Simulation summary

HSE06 run on VH2P3O10 (space group P21/c) finished: computed lowest direct bandgap = 3.38 eV